Computed values

When the band of the C-C stretch of CH bonded to two C and Ru (mixed with the bend of CH bonded to two C and Ru; the higher in wavenumber of 2 such; 2 modes per cell) at the reacting site after the step O-H* + RuCp2 → O-Ru(C5H5)* + CpH on alpha-cristobalite SiO₂ (101) surface carrying 4.9 × 10¹⁴ single silanols/cm² (1.6 nm² cell) is calculated with rev-vdW-DF2 (remark: such values missed their lab check in r2SCAN+rVV10; the product may have lower forms), the intensity-weighted band centre (harmonic) is 1341 cm⁻¹. We ran r2SCAN on F on N's site next to Li on Ga's site in wurtzite GaN (P63mc) (charge 0, Cs symmetry, local vibrational mode: the highest of 6, mostly of atoms other than the defect's Li and F) (remark: may lie within the host's longitudinal optical band) and found that its wave number within the harmonic approximation is 759 cm⁻¹ and its harmonic wavenumber for a supercell of 72 lattice sites with single-k-point sampling is 768 cm⁻¹. We ran r2SCAN+rVV10 on the band of the bend of OH bonded to Ga and In (the 3rd highest in wavenumber of 3 such; one mode per cell) at the reacting site after the step O-H* + O-SiH2(NEt2)* → (O)2SiH2* + HNEt2 (earlier: SiH2(NEt2)2 binds at O-H and loses NEt2 as HNEt2) on amorphous InGaZnO4 with 6.9 OH per nm² (1.2 nm² cell) (remark: such values missed their lab check in r2SCAN+rVV10; one small patch, and a learned potential made the glass; the product may have lower forms) and found that its wave number (harmonic) is 817 cm⁻¹ and its harmonic band position after H → D exchange is 598 cm⁻¹. When the band of the bend of SiH bonded to three Si (4 modes per cell) beside the reacting site before the step BH3(g) → BH2* + H* (at two bonded surface atoms (bare Si and bare Si)) on otherwise hydrogen-covered silicon (110) face (1.3 nm² cell) is calculated with rev-vdW-DF2, the intensity-weighted band centre (harmonic) is 602 cm⁻¹. When the band of the bend of CH bonded to two C and two Ru (mixed with the bend of CH bonded to two C and Ru; the highest in wavenumber of 3 such; one mode per cell) at the reacting site after the step RuCp2 → C10H9Ru* + H* (RuCp2 dissociates at a C-H bond of a ring) on Ru(0001) with no preadsorbed species (1.0 nm² cell) is calculated with PBEsol (remark: such values missed their lab check in r2SCAN+rVV10; the product may have lower forms), the wave number (harmonic) is 1196 cm⁻¹. When the band of the Hf-O stretch of OH bonded to Hf (one mode per cell) at the reacting site before the step O-H* + Si(nPr)Cl3 → O-Si(nPr)Cl2* + HCl on hydroxylated monoclinic HfO2(-111), with 2.3 terminal OH and 2.3 bridging OH per nm² (1.3 nm² cell) is calculated with PBEsol (remark: such values missed their lab check in r2SCAN+rVV10; less sure, as it couples to atoms that were held), the wave number (harmonic) is 513 cm⁻¹. We ran r2SCAN+rVV10 on the band of the rock of NH2 bonded to Si (the higher in wavenumber of 2 such; one mode per cell) at the reacting site after the step N-H* + Hf(NMe2)4 → N-Hf(NMe2)3* + HNMe2 on Si₃N₄ (amorphous, surface NH₂: 4.3 nm⁻², surface NH: 4.3 nm⁻²) (1.2 nm² cell) (remark: such values missed their lab check in r2SCAN+rVV10; one small patch, and a learned potential made the glass; the product may have lower forms) and found that its wave number (harmonic) is 911 cm⁻¹ and its harmonic band position after H → D exchange is 715 cm⁻¹.